{"formula": "LaGaTe2", "sg": "Pmn21", "xc": "MS-PBEl", "remark": "doubtful", "index of refraction n for 589 nm light": 4.909}
{"formula": "Zr-Mn-Rh compound Zr4Mn3Rh", "sg": "P4/mmm", "xc": "DFT (PBEsol)", "remark": "doubtful: two programs disagree under PBEsol", "index of refraction n for 589 nm light": 3.882, "optical constant k at λ = 589 nm": 3.611}
{"formula": "Zn2C", "sg": "Fm-3m", "xc": "DFT (r2SCAN)", "remark": "doubtful: two programs disagree under PBEsol", "index of refraction n for 589 nm light": 4.106}
{"formula": "BaSrMgZnSi2", "sg": "Pmm2", "case": "1 + 1 superlattice", "xc": "MN15-L", "remark": "doubtful", "index of refraction n for 589 nm light": 3.956}
{"formula": "Zr-Ti-Mn-Rh compound Zr2Ti2Mn3Rh", "sg": "P4mm", "case": "superlattice with a 2 + 2 repeat", "xc": "DFT (PBEsol)", "remark": "doubtful: two programs disagree under PBEsol", "index of refraction n for 589 nm light": 4.121, "optical constant k at λ = 589 nm": 3.878}